DFT results

Cs2La2ZnCdTe6 in Amm2, #38
functional: ωB97X
theoretical Eg: 6.76 eV

CaTaP2 in R-3m
functional: PBEsol
volume per atom: 18.6 Å³ per atom